compound  functional  remark  result
P-3m1 PtSe2(0001) on I-42d CuGaS2(101)  r2SCAN+rVV10  this method failed a lab check: work of separation  work of separation 0.343 J/m²
Bi₂OS₂ (001) (P4/nmm) on InSb (110) (F4̄3m)  r2SCAN+rVV10  -  work of separation 0.259 J/m²; shortest distance across 3.56 Å; interface dipole 0.143 eV
Zr (0001) (P6₃/mmc) on ZnGa₂O₄ (111) (Fd3̄m)  r2SCAN+rVV10  this method failed a lab check: work of separation  work of separation 4.13 J/m²
La₂Si₂O₇ (001) (P2₁/c) on TiO₂ (101) (P4₂/mnm)  r2SCAN+rVV10  -  work of separation 1.65 J/m²; shortest distance across 1.95 Å; interface dipole -1.03 eV